{"compound": "cesium sodium antimonide Cs₃Na₃Sb₂", "space_group": "P4̄m2, #115", "method": "r2SCAN+rVV10", "volume [Å³/atom]": 36.0}
{"compound": "NaLiSiF₆", "space_group": "P321, #150", "method": "r²SCAN", "formation energy [eV/atom]": -3.36}